First-principles data

Crystal; Symmetry; System; Functional; Remark; Highest optical phonon frequency at Γ [cm-1]
In2Ga2BAs5; I-4m2; +3% uniaxial strain along [110]; PET-OMAD-S (machine-learned potential); without LO-TO splitting; 517
Sc2Ni2Ge; Immm; +3% biaxial strain in the (010) plane; HSE06 hybrid DFT; without LO-TO splitting; 272